[rev-vdW-DF2] O on S's site in free-standing monolayer SnS (puckered) (remark: depends on the cell's size; a lower bound, as the guest's own compounds aren't counted; not checked against measurements): neutral dopant formation energy in Sn-rich conditions with O₂(g) as the O reference = -2.17 eV, neutral dopant formation energy in S-rich conditions with O₂(g) as the O reference = -1.33 eV
[r²SCAN+rVV10] selenium vacancy in free-standing single-layer InSe (remark: not checked against measurements): neutral defect formation energy relative to bulk Se = 2.41 eV, neutral defect formation energy (In-rich) = 1.21 eV, neutral defect formation energy (Se-rich) = 2.41 eV
[rev-vdW-DF2] N_Se substitution with a neighbouring V_Se on the far side of free-standing 1L 2H-WSe₂ (remark: a lower bound, as the guest's own compounds aren't counted; not checked against measurements): neutral dopant formation energy in W-rich conditions with N₂(g) as the N reference = 1.71 eV, neutral dopant formation energy in Se-rich conditions with N₂(g) as the N reference = 3.19 eV
[HSE06] Ti_S in free-standing monolayer 2H-WS₂ (remark: not checked against measurements): formation energy when neutral (from hcp Ti and α-S) = 2.94 eV